Calculated properties

the reaction H2* → 2 H* on Mo(321) precovered with 7.2 Br per nm², 1.11 nm² cell by r²SCAN+rVV10//rev-vdW-DF2 (remark: not checked against measurements) -> ΔrE for separately adsorbed species -1.38 eV
amorphous In2O3, In atom (bonded to 5 O; to 6 O without the defect; 2.62 Å from the defect) at an O vacancy holding one H (charge +1; as H on metal; the missing O was bonded to 4 In; nearest metals In at 2.0 Å, In at 2.4 Å, In at 2.5 Å, In at 2.6 Å and In at 3.4 Å) by r2SCAN (remark: not checked against measurements; a learned potential made the glass; without the cell's charged background, about 0.2 eV higher per unit of positive charge; with the core hole its sign may differ) -> initial-state ΔBE(In 1s) vs. the In mean in the defect-free film 0.21 eV, initial-state contribution to the In 1s binding energy shift, referenced to the same atom with no defect present 0.26 eV